When conduction electrons in SnInTe (space group R-3m) is calculated with r2SCAN+SOC (remark: The undoped crystal's own electrons and holes change the coefficient by 10 μV/K or more up to 10¹⁸ per cm³ at 300 K, up to 10¹⁸ at 600 K and up to 10¹⁹ at 900 K, and the second set's often at heavier doping and lower temperature too. Those values hang on the gap, and on giving electrons and holes the same relaxation time. r2SCAN usually makes a gap too narrow. HSE06 gives these bands a gap of 0.20 eV), the (S²σ/τ)_max at T = 300 K is 11 ×10¹⁰ W/(m K² s), the (S²σ/τ)_max at T = 600 K is 30 ×10¹⁰ W/(m K² s) and the (S²σ/τ)_max at T = 900 K is 49 ×10¹⁰ W/(m K² s). When germanous oxide (space group Pmn21) is calculated with r2SCAN+SOC, the intrinsic Seebeck coefficient at 600 K with DOS scattering is 194 uV/K and the intrinsic Seebeck coefficient at 900 K with DOS scattering is 128 uV/K. When AlCmO3 (space group R-3c) (calculated at 600 K) is calculated with r2SCAN meta-GGA, the median mean free path Λ of thermal energy carriers is 1.4 nm, the median vg (heat carriers) is 2.9 km/s and the median phonon lifetime (heat-carrying modes) is 0.42 ps. When conduction electrons in Zn2GeSiAs4 (space group I-42m) is calculated with r2SCAN+SOC (remark: The undoped crystal's own electrons and holes change the coefficient by 10 μV/K or more up to 10¹⁹ per cm³ at 300 K, up to 10¹⁹ at 600 K and up to 10²⁰ at 900 K, and the second set's often at heavier doping and lower temperature too. Those values hang on the overlap, and on giving electrons and holes the same relaxation time. r2SCAN can close a real gap. HSE06 gives these bands a gap of 0.35 eV), the Seebeck coefficient S at T = 600 K and doping concentration 1e+18 cm⁻³ is -43 uV/K, the Seebeck coefficient S at T = 600 K and doping concentration 1e+19 cm⁻³ is -83 uV/K and the Seebeck coefficient S at T = 600 K and doping concentration 1e+20 cm⁻³ is -90 uV/K.